Calculated properties

According to revPBE, a neutral Ge vacancy (next to 4 Sn) in SnGe (P21/m) (24-atom cell, Sn-rich) (remark: doubtful: it includes the strain energy of another functional's geometry) has a formation energy of 1.04 eV.
At the DFT-PBEsol level, TiCo (R-3m) shows a D(E) averaged from about 0.4 eV below to about 0.4 eV above E_F of 1.121 states/eV per atom.
At the DFT-r2SCAN level, InAl2As2Sb (Imm2) shows a calculated maximum bandgap in the neighbourhood of the Fermi energy of 0.892 eV and a calculated highest occupied to lowest unoccupied eigenvalue gap of 0.892 eV.
At the DFT-PBE level, the (100) surface of FeB-type TiSi (Pnma) (9.8 Å film) shows an average nearest-neighbor distance of 2.462 angstrom, a film thickness measured between the outermost atomic centers of 8.151 angstrom and a shortest interatomic distance d_min of 2.382 angstrom.
According to DFT-PBEsol, Si3C (P-4m2) (under +1.2% of biaxial strain in the (001) plane) has an a-axis lattice constant of 3.454 angstrom and a unit cell dimension c of 4.961 angstrom.
At the DFT-r2SCAN level, defect chalcopyrite ZnAl2Se4 (remark: doubtful) shows a harmonic mean of the directional hole effective masses of 0.467 m0.
According to DFT-PBEsol, the (010) surface plane of VMo3 (Cmmm) (4.4 Å thin film) has a surface formation energy of 3.03 J m-2.
At the DFT-PBE level, a neutral Ge-on-Si antisite (site 2 of 6) in SiGe (P1) (36-atom cell, Si-rich) shows a formation energy of -0.05 eV.
According to DFT-PBEsol, SrCa7 (P-6m2) has a crystal density of 1.816 g/cm^3, an average nearest-neighbor distance of 3.867 angstrom, an a-axis lattice constant of 7.771 angstrom, a unit cell dimension c of 6.436 angstrom, a mean bond length at the Sr site for 12-fold coordination of 3.912 angstrom and a mean bond length at the Ca site for 12-fold coordination of 3.903 angstrom.
According to LAK, V6FeNi (Pm-3) has a D(E) averaged from about 0.4 eV below to about 0.4 eV above E_F of 0.820 states/eV per atom.
At the DFT (LDA) level, the (11-20) surface of Na2ClBr (R-3m) (11.9 Å film) shows an average nearest-neighbor distance of 2.722 angstrom, a film thickness measured between the outermost atomic centers of 10.21 angstrom and a shortest interatomic distance d_min of 2.663 angstrom.
At the DFT-PBE level, a Ni substitutional on Co (NiCo) in L21 MnCo2Ge (doped with 25% nickel) shows an a-axis lattice constant of 5.762 angstrom, an average of the 8 shortest interatomic distances from the doping site of 2.503 angstrom and a relative change in mean atomic volume of 1.598 %.
At the DFT-r2SCAN level, the (11-20) surface plane of HfMoN2 (P-6m2) (7.3 Å thin film) shows a work function Φ of 3.14 eV.
At the DFT-PBE level, the (100) surface of Fe4Ni (C2/m) (17.5 Å film) shows an average nearest-neighbor distance of 2.433 angstrom, a film thickness measured between the outermost atomic centers of 16.18 angstrom and a shortest interatomic distance d_min of 2.365 angstrom.
At the DFT-r2SCAN level, a Mg substitutional on Mn (MgMn) in Hf2Mn (Fd-3m) (1 in every 8 substituted) shows a D(E) averaged from about 0.4 eV below to about 0.4 eV above E_F of 0.879 states/eV per atom.
At the DFT-PBEsol level, BiFe2AlO6 (R3) shows a largest on-site spin moment of 3.640 μ_B.